{"formula": "orthorhombic CaMgSn2O6", "sg": "No. 38", "case": "superlattice with a 1 + 1 repeat", "xc": "HSE06+BSE", "refractive index at λ = 589 nm from the Bethe–Salpeter equation": 2.025}
{"formula": "monoclinic Ca2Mg2TaNbN6", "sg": "No. 5", "case": "superlattice with a 1 + 1 repeat", "xc": "HSE06+BSE", "refractive index at λ = 589 nm from the Bethe–Salpeter equation": 2.854}
{"formula": "BaHOBr", "sg": "P63mc", "xc": "HSE06+BSE", "refractive index at λ = 589 nm from the Bethe–Salpeter equation": 1.883}